DFT results

In the lab, LiGaTe2 (I-42d) shows a band gap of 2.31 eV (chalcopyrite). Within r2SCAN, chalcopyrite LiGaTe2 in I-42d is found to have a computed energy band gap of 2.04 eV.
NbSb<sub>2</sub> in C2/m, #12 was studied in PBEsol, where its computed energy band gap equals 0.00 eV.
KZnSb in P-6m2 (+1.5% biaxial strain in the (0001) plane) was studied in PBEsol, where its computed energy band gap equals 0.32 eV.
Measurements on LiTaO3 (R3c) find a band gap of 4.6 eV. ferroelectric LiTaO<sub>3</sub> in R3c, #161 was studied in r2SCAN, where its computed energy band gap equals 4.23 eV.